We ran r²SCAN on Ni8SnAs2(1 0 0) (P-1) (8.2 Å slab) and found that its γ_surf is 1.40 J/m^2. We ran PBEsol on a neutral In interstitial in InCoF6 (R-3) (32 atoms per supercell) and found that its DOS within ~0.4 eV of EF is 0.372 states/eV per atom, its near-EF spin polarization is -99.93 %, its net spin magnetisation per cell is 13 μB and its largest single-site spin moment (m_max) is 2.864 μB.